Computed values

We ran PBEsol on CaGd3Cd12 (space group P-6m2) and found that its mass density is 8.411 g/cm^3, its mean distance to the closest neighbouring atom is 3.079 Å, its a-axis lattice constant is 6.570 Å, its unit cell dimension c is 9.827 Å and its avg. NN distance at the Ca site (12 neighbors) is 3.222 Å.